First-principles data

With SCAN, we obtain for Sn2WFe (P21) (+2.4% biaxial strain parallel to (010)) a calculated band gap of 0.00 eV.
With PBEsol, we obtain for ordered Sn0.5Si0.5O2 (P63) (12 GPa) a calculated band gap of 3.00 eV.
Calculations on ordered Hf0.5Zr0.25Ti0.25O2 (R3m) (8 GPa) with PBEsol yield a calculated band gap of 2.00 eV.
With PBE, we obtain for GaIn3O6 (Cm) (+1.6% biaxial strain in the (001) plane) a calculated band gap of 0.93 eV.